First-principles data

first transition state in the aqueous cleavage of the Zr-N bond of ZrF$_{3}$-NHZr(OH)$_{3}$ (a cluster model of the oxidised surface of a nitride of Zr) by HCl, 3 further explicit waters, etchant at 1 mol/L, its parts already together, a path on which the metal first binds the new group; at this point: Zr-Cl forms / ωB97M-V/SMD//B3LYP-D4 / Zr-Cl Wiberg bond order (forming bond): 0.13